DFT results

Q: What does r2SCAN shifted to the HSE06 gap give for Mg3NF3 (space group Pm-3m)?
A: The absorption threshold for vertical transitions at α = 10 μm⁻¹ is 6.36 eV, the absorption coefficient at 589 nm from direct transitions is 0.00 per μm and the ideal PCE at 0.5 μm absorber thickness (direct transitions only) is 0.0 %.

Task: estimate the r2SCAN+rVV10 shifted to the HSE06 gap result for Fr2LiLuCl6 (space group Fm-3m).
Answer: absorption threshold for vertical transitions at α = 10 μm⁻¹ 7.01 eV, absorption coefficient at 589 nm from direct transitions 0.00 per μm and ideal PCE at 0.5 μm absorber thickness (direct transitions only) 0.0 %

Task: estimate the r2SCAN shifted to the HSE06 gap result for KSrTbWO6 (space group F-43m).
Answer: absorption threshold for vertical transitions at α = 10 μm⁻¹ 4.56 eV, absorption coefficient at 589 nm from direct transitions 0.00 per μm and ideal PCE at 0.5 μm absorber thickness (direct transitions only) 0.0 %

Task: estimate the r2SCAN shifted to the HSE06 gap result for KBaGdWO6 (space group F-43m).
Answer: absorption threshold for vertical transitions at α = 10 μm⁻¹ 4.67 eV, absorption coefficient at 589 nm from direct transitions 0.00 per μm and ideal PCE at 0.5 μm absorber thickness (direct transitions only) 0.0 %

Task: estimate the r2SCAN+U shifted to the HSE06 gap result for Na6VF8 (space group Fm-3m).
Answer: absorption threshold for vertical transitions at α = 10 μm⁻¹ 8.72 eV, absorption coefficient at 589 nm from direct transitions 0.00 per μm and ideal PCE at 0.5 μm absorber thickness (direct transitions only) 0.0 %

Q: What does r2SCAN shifted to the HSE06 gap give for Ra2MgWO6 (space group Fm-3m)?
A: The absorption threshold for vertical transitions at α = 10 μm⁻¹ is 4.86 eV, the absorption coefficient at 589 nm from direct transitions is 0.00 per μm and the ideal PCE at 0.5 μm absorber thickness (direct transitions only) is 0.0 %.

Task: estimate the r2SCAN+rVV10 shifted to the HSE06 gap result for Rb2NaInCl6 (space group Fm-3m).
Answer: absorption threshold for vertical transitions at α = 10 μm⁻¹ 5.84 eV, absorption coefficient at 589 nm from direct transitions 0.00 per μm and ideal PCE at 0.5 μm absorber thickness (direct transitions only) 0.0 %

Task: estimate the r2SCAN shifted to the HSE06 gap result for SrV3O9 (space group C2221).
Answer: absorption threshold for vertical transitions at α = 10 μm⁻¹ 1.65 eV and ideal PCE at 0.5 μm absorber thickness (direct transitions only) 26.1 %

Q: What does r2SCAN+U shifted to the HSE06 gap give for Fr2RbVF6 (space group R-3m)?
A: The absorption threshold for vertical transitions at α = 10 μm⁻¹ is 7.49 eV, the absorption coefficient at 589 nm from direct transitions is 0.00 per μm and the ideal PCE at 0.5 μm absorber thickness (direct transitions only) is 0.1 %.

Task: estimate the r2SCAN shifted to the HSE06 gap result for bismuth pyrotitanate (space group Fd-3m).
Answer: absorption threshold for vertical transitions at α = 10 μm⁻¹ 4.03 eV, absorption coefficient at 589 nm from direct transitions 0.00 per μm and ideal PCE at 0.5 μm absorber thickness (direct transitions only) 0.1 %

Q: What does r2SCAN+rVV10 shifted to the HSE06 gap give for Fr2PdBr5 (space group P4/mmm)?
A: The absorption threshold for vertical transitions at α = 10 μm⁻¹ is 1.20 eV and the ideal PCE at 0.5 μm absorber thickness (direct transitions only) is 28.6 %.

Q: What does r2SCAN shifted to the HSE06 gap give for Tl2AgAlF6 (space group Fm-3m)?
A: The absorption threshold for vertical transitions at α = 10 μm⁻¹ is 6.02 eV, the absorption coefficient at 589 nm from direct transitions is 0.00 per μm and the ideal PCE at 0.5 μm absorber thickness (direct transitions only) is 0.0 %.

Task: estimate the r2SCAN shifted to the HSE06 gap result for RbCeRuH6 (space group F-43m).
Answer: absorption threshold for vertical transitions at α = 10 μm⁻¹ 3.38 eV, absorption coefficient at 589 nm from direct transitions 0.00 per μm and ideal PCE at 0.5 μm absorber thickness (direct transitions only) 0.8 %

Task: estimate the r2SCAN shifted to the HSE06 gap with spin–orbit coupling result for KRhPbH6 (space group F-43m).
Answer: absorption threshold for vertical transitions at α = 10 μm⁻¹ 3.54 eV, absorption coefficient at 589 nm from direct transitions 0.00 per μm and ideal PCE at 0.5 μm absorber thickness (direct transitions only) 4.0 %

Q: What does r2SCAN+rVV10 shifted to the HSE06 gap give for Cs2KTlCl6 (space group Fm-3m)?
A: The absorption threshold for vertical transitions at α = 10 μm⁻¹ is 4.47 eV, the absorption coefficient at 589 nm from direct transitions is 0.00 per μm and the ideal PCE at 0.5 μm absorber thickness (direct transitions only) is 0.0 %.

Task: estimate the r2SCAN+U shifted to the HSE06 gap result for ScMoF6 (space group Fm-3m).
Answer: absorption threshold for vertical transitions at α = 10 μm⁻¹ 4.49 eV, absorption coefficient at 589 nm from direct transitions 0.00 per μm and ideal PCE at 0.5 μm absorber thickness (direct transitions only) 0.0 %

Q: What does r2SCAN+rVV10 shifted to the HSE06 gap give for C20H18I4N4O2 (space group P-1)?
A: The absorption threshold for vertical transitions at α = 10 μm⁻¹ is 0.83 eV and the ideal PCE at 0.5 μm absorber thickness (direct transitions only) is 25.7 %.

Task: estimate the r2SCAN+rVV10 shifted to the HSE06 gap result for B1 radium sulfide.
Answer: absorption threshold for vertical transitions at α = 10 μm⁻¹ 3.79 eV, absorption coefficient at 589 nm from direct transitions 0.00 per μm and ideal PCE at 0.5 μm absorber thickness (direct transitions only) 2.2 %

Task: estimate the r2SCAN+U shifted to the HSE06 gap result for Cs2LiCeI6 (space group Fm-3m).
Answer: absorption threshold for vertical transitions at α = 10 μm⁻¹ 5.81 eV, absorption coefficient at 589 nm from direct transitions 0.00 per μm and ideal PCE at 0.5 μm absorber thickness (direct transitions only) 0.0 %

Q: What does r2SCAN shifted to the HSE06 gap give for RbNa3Pa4O12 (space group Im-3)?
A: The absorption threshold for vertical transitions at α = 10 μm⁻¹ is 5.78 eV, the absorption coefficient at 589 nm from direct transitions is 0.00 per μm and the ideal PCE at 0.5 μm absorber thickness (direct transitions only) is 0.0 %.

Q: What does r2SCAN+U shifted to the HSE06 gap give for MgCoCr4O8 (space group F-43m)?
A: The absorption threshold for vertical transitions at α = 10 μm⁻¹ is 4.76 eV, the absorption coefficient at 589 nm from direct transitions is 0.00 per μm and the ideal PCE at 0.5 μm absorber thickness (direct transitions only) is 0.0 %.

Task: estimate the r2SCAN+U shifted to the HSE06 gap result for Fe4B6O12S (space group Cm).
Answer: absorption threshold for vertical transitions at α = 10 μm⁻¹ 5.03 eV, absorption coefficient at 589 nm from direct transitions 0.00 per μm and ideal PCE at 0.5 μm absorber thickness (direct transitions only) 0.8 %

Task: estimate the r2SCAN+rVV10 shifted to the HSE06 gap result for Cs2LiTlCl6 (space group Fm-3m).
Answer: absorption threshold for vertical transitions at α = 10 μm⁻¹ 3.79 eV, absorption coefficient at 589 nm from direct transitions 0.00 per μm and ideal PCE at 0.5 μm absorber thickness (direct transitions only) 2.7 %

Q: What does r2SCAN+U shifted to the HSE06 gap give for Ba2CoPaO6 (space group Fm-3m)?
A: The absorption threshold for vertical transitions at α = 10 μm⁻¹ is 4.56 eV, the absorption coefficient at 589 nm from direct transitions is 0.00 per μm and the ideal PCE at 0.5 μm absorber thickness (direct transitions only) is 0.0 %.